Computed values

Formula, Symmetry, Method, Result
ordered GaP0.75As0.125Sb0.125, "Amm2, orthorhombic", GGA-PBEsol, isotropic shear modulus μ (Hill approximation) 47.80 GPa; modulus of elasticity (Hill average) 118.8 GPa; Hill-averaged Poisson ratio 0.243; Vickers hardness (empirical model) 7.218 GPa
Co4Pd2Ni, "R3m, rhombohedral", MACE-MPA-0 (machine-learned potential), isotropic shear modulus μ (Hill approximation) 81.72 GPa; modulus of elasticity (Hill average) 214.0 GPa; C11 321.7 GPa; C12 139.7 GPa; C13 105.7 GPa; C33 339.9 GPa
K2LaO6At, "Fm-3m, cubic", GGA-PBEsol, isotropic shear modulus μ (Hill approximation) 52.52 GPa; modulus of elasticity (Hill average) 135.1 GPa; C11 228.2 GPa; C12 44.02 GPa; C44 35.40 GPa
HfBi3, "Cmcm, orthorhombic", PET-OMat-S (machine-learned potential), "isotropic shear modulus μ (Hill approximation) 22.87 GPa; modulus of elasticity (Hill average) 60.29 GPa; Hill-averaged Poisson ratio 0.318; speed of sound (longitudinal, polycrystalline) 2.707 km s⁻¹; transverse sound velocity vt of the polycrystalline aggregate 1.397 km s⁻¹; θD from the mean sound velocity 152.4 K"
Ti2MoAl, P4/mmm, MACE-MPA-0 (machine-learned potential), isotropic shear modulus μ (Hill approximation) 69.51 GPa; modulus of elasticity (Hill average) 178.5 GPa; C11 233.1 GPa; C12 107.8 GPa; C13 88.05 GPa; C33 208.8 GPa
Ba2AuO4, "I4/mmm, tetragonal", MACE-MPA-0 (machine-learned potential), isotropic shear modulus μ (Hill approximation) 33.78 GPa; modulus of elasticity (Hill average) 87.33 GPa; C11 119.6 GPa; C12 37.76 GPa; C13 43.08 GPa; C33 149.6 GPa
ordered AgAlTe0.5Se1.5, "Fmm2, orthorhombic", PET-OMat-S+D3(BJ) (machine-learned potential), "isotropic shear modulus μ (Hill approximation) 15.53 GPa; modulus of elasticity (Hill average) 42.56 GPa; ω_max(Γ) of the simulation cell 383.6 cm⁻¹; E_mix (ref. AgAlSe2 and AgAlTe2, both P-4m2) 6.693 meV/atom; Hill-averaged Poisson ratio 0.370; speed of sound (longitudinal, polycrystalline) 3.818 km s⁻¹"
Hf4Ir3RhAs4, P-43m, GGA-PBEsol, "isotropic shear modulus μ (Hill approximation) 62.62 GPa; modulus of elasticity (Hill average) 167.9 GPa; ω_max(Γ) of the simulation cell 217.2 cm⁻¹; E_mix (ref. HfRhAs and HfIrAs, both F-43m) 0.495 meV/atom; Hill-averaged Poisson ratio 0.340; speed of sound (longitudinal, polycrystalline) 4.516 km s⁻¹"
CaMgZn2Al, "I-4m2, tetragonal", SevenNet-l3i5 (machine-learned potential), isotropic shear modulus μ (Hill approximation) 17.99 GPa; modulus of elasticity (Hill average) 47.89 GPa; C11 59.43 GPa; C12 45.46 GPa; C13 34.17 GPa; C33 78.90 GPa
InAl2Ga2P3As2, Cm, PET-MAD-S 1.6 (machine-learned potential), "isotropic shear modulus μ (Hill approximation) 40.43 GPa; modulus of elasticity (Hill average) 101.8 GPa; ω_max(Γ) of the simulation cell 422.5 cm⁻¹; E_mix (ref. InAl4P3As2 and InGa4P3As2, both Imm2) 1.340 meV/atom; Hill-averaged Poisson ratio 0.259; Vickers hardness (empirical model) 6.105 GPa"
BaMgAg2In, "I-4m2, tetragonal", PET-MAD-S 1.6 (machine-learned potential), isotropic shear modulus μ (Hill approximation) 13.35 GPa; modulus of elasticity (Hill average) 36.56 GPa; C11 60.69 GPa; C12 35.83 GPa; C13 42.74 GPa; C33 57.12 GPa
Ge5Si, "P31m, trigonal", GGA-PBEsol, isotropic shear modulus μ (Hill approximation) 49.32 GPa; modulus of elasticity (Hill average) 120.5 GPa; C11 144.0 GPa; C12 40.56 GPa; C13 28.34 GPa